Simulation summary

Compound	Symmetry	System	Theory	net spin moment [Bohr magnetons per atom]
zirconium manganese sulfide (Zr₂MnS₄)	Fd3̄m, cubic	ferromagnetically ordered	HSEsol	0.66